According to PBE with spin-orbit coupling, by independent particles and with the shift to HSE06's gap, at 589 nm, GeO6Rb2Te [R3, no. 146] (gap: HSE06, wavelength: 589, thickness: 500) has a n(589 nm) with SOC (for ħω < direct Eg) of 1.82 and a refractive-index anisotropy Δn at 589 nm (when below the direct energy gap, including spin-orbit effects) of 0.040.